Computed values

Task: estimate the PBE result for a neutral Li_Nb center in ordered LiTa0.5Nb0.5O3 in R3 (40-atom cell).
Answer: mean outward displacement of first-shell atoms from the defect site 0.116 Å and displacement d_max of the most displaced host atom 0.263 Å

Q: What does PBEsol give for a neutral V_Zr center in InZr2C MAX phase (32-atom cell)?
A: The mean outward displacement of first-shell atoms from the defect site is 0.125 Å and the displacement d_max of the most displaced host atom is 0.126 Å.

Task: estimate the PBEsol result for a neutral P_Fe center (next to 12 Fe and 2 P) in schreibersite (Fe3P) (32-atom cell).
Answer: mean outward displacement of first-shell atoms from the defect site 0.013 Å and displacement d_max of the most displaced host atom 0.175 Å

Q: What does PBEsol give for a neutral V_O center (next to 1 Ge and 2 Si) in ordered Ge0.5Si0.5O2 in P2_1/c (36-atom cell)?
A: The mean outward displacement of first-shell atoms from the defect site is -0.035 Å and the displacement d_max of the most displaced host atom is 0.308 Å.

Q: What does r2SCAN give for a neutral Ge_Si center in wurtzite Si0.5Ge0.5 (36-atom cell)?
A: The mean outward displacement of first-shell atoms from the defect site is 0.038 Å and the displacement d_max of the most displaced host atom is 0.042 Å.

Q: What does PBE give for a neutral Cu_Pt center in Cu6PtCo in P4/mmm (32-atom cell)?
A: The mean outward displacement of first-shell atoms from the defect site is -0.034 Å and the displacement d_max of the most displaced host atom is 0.039 Å.

Task: estimate the r2SCAN result for a neutral V_Si center in MgSiO3 in R3c (40-atom cell).
Answer: mean outward displacement of first-shell atoms from the defect site 0.218 Å and displacement d_max of the most displaced host atom 0.337 Å

Q: What does PBE give for a neutral B_Si center in Ti6BSi2 in P-62m (27-atom cell)?
A: The mean outward displacement of first-shell atoms from the defect site is -0.083 Å and the displacement d_max of the most displaced host atom is 0.091 Å.

Q: What does r2SCAN give for a neutral V_In center in AlInMgO4 in Imma (28-atom cell)?
A: The mean outward displacement of first-shell atoms from the defect site is 0.071 Å and the displacement d_max of the most displaced host atom is 0.108 Å.

Q: What does PBE give for a neutral Bi vacancy (next to 3 Mg and 1 Sn) in MgSnBi2 in R3m (28-atom cell)?
A: The mean outward displacement of first-shell atoms from the defect site is -0.415 Å and the displacement d_max of the most displaced host atom is 0.599 Å.

Q: What does PBE give for a neutral V_Si center in Zn2SiO4 in I-42d (28-atom cell)?
A: The mean outward displacement of first-shell atoms from the defect site is 0.205 Å and the displacement d_max of the most displaced host atom is 0.382 Å.

Task: estimate the PBE+D3(BJ) result for a neutral Zr_Ti center in ordered Zr0.5Ti0.5Se1.5Te0.5 in Pm (24-atom cell).
Answer: mean outward displacement of first-shell atoms from the defect site 0.093 Å and displacement d_max of the most displaced host atom 0.104 Å

Q: What does PBE give for a neutral Al vacancy in In2AlP3 in P3m1 (24-atom cell)?
A: The mean outward displacement of first-shell atoms from the defect site is 0.096 Å and the displacement d_max of the most displaced host atom is 0.336 Å.

Q: What does rVV10 give for a neutral Ge-on-S antisite (site 7 of 7) in GeBi2Sb2S7 in P3m1 (36-atom cell)?
A: The mean outward displacement of first-shell atoms from the defect site is -0.077 Å and the displacement d_max of the most displaced host atom is 0.233 Å.

Task: estimate the PBEsol result for a neutral Hg_Te center in Hg3S2Te in P3m1 (24-atom cell).
Answer: mean outward displacement of first-shell atoms from the defect site 0.094 Å and displacement d_max of the most displaced host atom 0.189 Å

Task: estimate the r2SCAN result for a neutral Si-on-Mg antisite in chalcopyrite MgSiAs2 in I-42d (32-atom cell).
Answer: mean outward displacement of first-shell atoms from the defect site -0.146 Å and displacement d_max of the most displaced host atom 0.149 Å